Calculated properties

formula & symmetry & system & theory & result \\
\hline
WAlO4 & C2/m & +0.5% biaxial strain in the (010) plane & GGA-PBEsol & strain energy 0.762 meV per atom; average in-plane normal stress (+ tensile, − compressive) 2.443 GPa \\
Hf$_3$Ga & Pm$\bar{3}$n & - & PET-OMAD-S (machine-learned potential) & ΔE$_f$ -0.21 eV per atom \\